Simulation summary

compound & space group & functional & volumetric mass density [g/cm³] & formation energy with respect to competing phases [meV/atom] \\
\hline
KCr₂OF₅ & P4/mmm & r2SCAN+U & 3.62 & 118 \\